According to DFT-HSE06, a (010)-oriented Ag3Cu4 surface [Cm] (6.9 Å slab) has a work function Φ of 4.08 eV.
At the DFT-r2SCAN level, a (10-10)-oriented Ti6Pb2O surface [P-3m1] (10.3 Å slab) shows a work function Φ of 4.09 eV.
According to LAK, a (010)-oriented Ca2PF surface [Pmmn] (4.2 Å slab) has an ionisation energy of 2.63 eV.
According to DFT-HSE06, the (001) surface of Sc2InN3 [Cmcm] (4.5 Å film) has an electron affinity of 2.13 eV.